LiBiTeO6 (space group Imma) / r2SCAN+rVV10 / calculated bandgap energy 0.84 eV
PtNiSi$_{2}$ (space group #31), -2.4% biaxial strain in the (001) plane / LDA / calculated bandgap energy 0.00 eV